r2SCAN+rVV10 predicts that the band of the bend of CH bonded to two C and O (mixed with the umbrella of CH3 bonded to C; 3 modes per cell) at the reacting site after the step O-SiMe3* + [AlMe2(OiPr)]2 → O-Al2Me3(OiPr)2* + SiMe4 (earlier: SiMe3(NMe2) binds at O-H and loses NMe2 as HNMe2) on α-cristobalite SiO2(101) with 4.9 single silanols per nm² (1.6 nm² cell) (remark: such values missed their lab check in r2SCAN+rVV10; the product may have lower forms) has a min. harmonic freq. in the band of 1349 cm⁻¹ and a highest harmonic normal-mode frequency within the band of 1385 cm⁻¹.